First-principles data

compound & symmetry & functional & remark & result \\
\hline
rhombohedral Cd1 Pb1 S1 Se1 & R3m & PBEsol & - & volume 30.8 Å³/atom \\
tetragonal Co1 Cr13 Ir2 & P4/mmm & r²SCAN & doubtful & bulk modulus 145 GPa \\